Ga1 Hf1 In2 (space group #119) was studied in HISS, where its B0 equals 96 GPa.